{"compound": "gas-phase dissociation BMe2(NCO) → BMe2 + NCO", "method": "CCSD(T)//ωB97X-D3(BJ)", "remark": "not checked against measurements", "bond dissociation energy at 0 K [eV]": 5.86}
{"compound": "reaction WBr6(g) → WBr5(g) + Br(g)", "method": "ωB97M-V//ωB97X-D3(BJ)", "remark": "not checked against measurements; far from the other functionals", "bond dissociation energy at 0 K [eV]": 0.96}
{"compound": "gas-phase dissociation GaCl3(SMe2) → GaCl3 + Me2S", "method": "PBE0-D3(BJ)//ωB97X-D3(BJ)", "remark": "not checked against measurements", "bond dissociation energy at 0 K [eV]": 1.20}
{"compound": "gas-phase dissociation Ir(MeCp)(chd) → Ir(chd) + MeCp", "system": "chd: 1,3-cyclohexadiene", "method": "r2SCAN-D4//ωB97X-D3(BJ)", "remark": "not checked against measurements", "bond dissociation energy at 0 K [eV]": 5.18}
{"compound": "gas-phase dissociation HfCp(OH)2 → HfCp(OH) + OH", "method": "B2GP-PLYP-D3(BJ)//ωB97X-D3(BJ)", "remark": "not checked against measurements", "bond dissociation energy at 0 K [eV]": 5.58}
{"compound": "bond breaking in a free ZnH molecule to give neutral Zn and H atoms", "method": "CCSD(T)//ωB97X-D3(BJ)", "remark": "not checked against measurements", "bond dissociation energy at 0 K [eV]": 0.84}
{"compound": "reaction SeCl4(g) → SeCl3(g) + Cl(g)", "method": "r2SCAN-D4//ωB97X-D3(BJ)", "remark": "not checked against measurements", "bond dissociation energy at 0 K [eV]": 1.88}
{"compound": "gas-phase dissociation Ru(C6H6)(chd) → Ru(chd) + C6H6", "system": "chd: 1,3-cyclohexadiene", "method": "B2GP-PLYP-D3(BJ)//ωB97X-D3(BJ)", "remark": "not checked against measurements", "bond dissociation energy at 0 K [eV]": 3.49}
{"compound": "the gas-phase dissociation CuCl(PF3) → CuCl + PF3", "method": "B2GP-PLYP-D3(BJ)//ωB97X-D3(BJ)", "remark": "not checked against measurements", "bond dissociation energy at 0 K [eV]": 1.73}
{"compound": "loss of OH from HfCl2(OH)2 to give HfCl2(OH) in the gas phase", "method": "ωB97M-V//ωB97X-D3(BJ)", "remark": "not checked against measurements", "bond dissociation energy at 0 K [eV]": 5.75}
{"compound": "the gas-phase dissociation W(CO)(PH3) → W(PH3) + CO", "method": "B2GP-PLYP-D3(BJ)//ωB97X-D3(BJ)", "remark": "not checked against measurements; a ground state's spin is unsure", "bond dissociation energy at 0 K [eV]": 2.03}
{"compound": "gas-phase dissociation WF5(NHtBu) → WF4(NHtBu) + F", "method": "PBE0-D3(BJ)//ωB97X-D3(BJ)", "remark": "not checked against measurements", "bond dissociation energy at 0 K [eV]": 4.29}
{"compound": "reaction WF(OH)(g) → W(OH)(g) + F(g)", "method": "PBE0-D3(BJ)//ωB97X-D3(BJ)", "remark": "not checked against measurements; a ground state's spin is unsure", "bond dissociation energy at 0 K [eV]": 6.23}
{"compound": "gas-phase dissociation Zn(CH2Ph)Cl → ZnCl + CH2Ph", "method": "r2SCAN-D4//ωB97X-D3(BJ)", "remark": "not checked against measurements", "bond dissociation energy at 0 K [eV]": 2.41}
{"compound": "loss of CF3 from Si(CF3)2 to give Si(CF3) in the gas phase", "method": "r2SCAN-D4//ωB97X-D3(BJ)", "remark": "not checked against measurements", "bond dissociation energy at 0 K [eV]": 2.74}
{"compound": "the gas-phase dissociation W(CO)5 → W(CO)4 + CO", "method": "ωB97M-V//ωB97X-D3(BJ)", "remark": "not checked against measurements", "bond dissociation energy at 0 K [eV]": 1.82}
{"compound": "gas-phase dissociation NEt3 → CH3CHN(CH2CH3)2 + H", "system": "parent molecule: triethylamine", "method": "ωB97M-V//ωB97X-D3(BJ)", "remark": "not checked against measurements", "bond dissociation energy at 0 K [eV]": 3.78}
{"compound": "gas-phase dissociation IrCp(SMe2) → IrCp + Me2S", "method": "ωB97M-V//ωB97X-D3(BJ)", "remark": "not checked against measurements; a ground state's spin is unsure", "bond dissociation energy at 0 K [eV]": 2.00}
{"compound": "gas-phase dissociation MeN=CH2 → CH3NCH + H", "system": "parent molecule: N-methylmethanimine", "method": "CCSD(T)//ωB97X-D3(BJ)", "remark": "not checked against measurements", "bond dissociation energy at 0 K [eV]": 4.11}
{"compound": "the gas-phase dissociation AlH3(C2H4) → AlH2(C2H4) + H", "method": "PBE0-D3(BJ)//ωB97X-D3(BJ)", "remark": "not checked against measurements", "bond dissociation energy at 0 K [eV]": 2.60}
{"compound": "reaction NbFCl(g) → NbCl(g) + F(g)", "method": "ωB97M-V//ωB97X-D3(BJ)", "remark": "not checked against measurements", "bond dissociation energy at 0 K [eV]": 6.44}
{"compound": "the gas-phase dissociation Si(iPr)3 → Si(iPr)2 + iPr", "method": "r2SCAN-D4//ωB97X-D3(BJ)", "remark": "not checked against measurements", "bond dissociation energy at 0 K [eV]": 2.36}
{"compound": "loss of NH2 from Y(NH2)3 to give Y(NH2)2 in the gas phase", "method": "PBE0-D3(BJ)//ωB97X-D3(BJ)", "remark": "not checked against measurements", "bond dissociation energy at 0 K [eV]": 4.02}
{"compound": "the gas-phase dissociation GeF3Cl → GeF3 + Cl", "method": "ωB97M-V//ωB97X-D3(BJ)", "remark": "not checked against measurements", "bond dissociation energy at 0 K [eV]": 3.96}